{"formula": "F/SiO2(0001) (α-quartz, F coverage 9.7 nm⁻²)", "case": "etch step (*O)SiF3 + COF2(g) → *OCOF + SiF4(g) (COF2 breaking the last Si-O back bond; once the site has reacted with 1 HF), cell area 1.44 nm²", "xc": "transition-state theory on HSE06-D3(BJ)//r2SCAN+rVV10 with a ωB97M-V cluster correction", "remark": "r2SCAN+rVV10 missed its lab check on barriers", "log10 reaction rate (s⁻¹ per free site, from gas, 1 Torr, 25 °C)": -43.0, "log10 reaction rate (s⁻¹ per free site, from gas, 1 Torr, 250 °C)": -25.0, "log10 reaction rate (s⁻¹ per free site, from gas, 1 Torr, 600 °C)": -15.2, "log₁₀ of the surface reaction rate constant k (s⁻¹) from the adsorbed state at 25 °C": -35.2, "log₁₀ of the surface reaction rate constant k (s⁻¹) from the adsorbed state at 250 °C": -16.1}
{"formula": "bare, unpassivated amorphous InGaZnO4", "case": "C atom (bonded to H and 2 C, and to Ga of the surface) of intact adsorbed MgCp2, surface concentration Γ = 0.86 nm⁻²", "xc": "PBEsol ΔSCF on r2SCAN+rVV10 geometries", "remark": "its lab check passed, but had no case like this; one small patch, and a learned potential made the glass; partly dissociated, with a bond stretched by over 18%; at best metastable, as a reacted form is lower", "EB(C 1s) (adsorbate-free surface E_vac = 0, calibrated to one experimental line) [eV]": 289.48}
{"formula": "wurtzite GaN with Gd on 16.7% of the cation sites", "case": "stress-free, one quasi-random Ga40Gd8N48 cell", "xc": "r2SCAN+rVV10", "remark": "the same calculation in HSE06 missed its lab check; 4f levels left out", "calculated Eg (counting any defect levels) [eV]": 2.22}
{"formula": "aqueous [WO2F4]²⁻", "case": "octahedral, singlet", "xc": "ωB97M-V/SMD//B3LYP-D4 with no outer waters", "minimum tungsten–fluorine Wiberg bond index": 0.41, "largest WBI among the W–F bonds": 0.57, "Wiberg bond order between W and the oxo ligand": 1.58}
{"formula": "Mo(110) under a methylated silica monolayer that faces it with 4 hydroxyl groups per Si8O12 cell", "case": "model low-k dielectric", "xc": "RPA", "remark": "not checked against measurements; an idealized interface; sensitive to the k-points", "thermodynamic work of adhesion [J/m^2]": 0.253}
{"formula": "β-Si3N4", "case": "pair made of a vacant N site and Si on the N site, q = +2, sites: N (3 Si at 1.73–1.74 Å) and N (3 Si at 1.73 Å)", "xc": "r2SCAN", "remark": "such values missed their lab check", "initial-state N 1s core-level shift ΔEB with respect to the perfect crystal for the atom at 3.6 Å from the defect centre [eV]": 1.27, "initial-state N 1s core-level shift ΔEB with respect to the perfect crystal for the atom at 3.8 Å from the defect centre [eV]": 1.18, "initial-state N 1s core-level shift ΔEB with respect to the perfect crystal for the atom at 4.1 Å from the defect centre [eV]": 1.08, "initial-state N 1s core-level shift ΔEB with respect to the perfect crystal for the atom at 5.6 Å from the defect centre [eV]": 2.33}
{"formula": "gas-phase reaction TiCpCl3 → TiCpCl2 + Cl", "xc": "r2SCAN-D4//PBE0-D3(BJ)", "remark": "not checked against measurements", "298 K enthalpy of reaction [kJ mol⁻¹]": 375.9}
{"formula": "the gas-phase ion-pair formation e⁻ + Zr(vinyl)Cl3 → ZrCl3⁻ + C2H3⁺ + e⁻", "xc": "r2SCAN-D4//ωB97X-D3(BJ)", "remark": "not checked against measurements; a ground state's spin is unsure", "0 K thermochemical limit for the reaction [eV]": 10.69}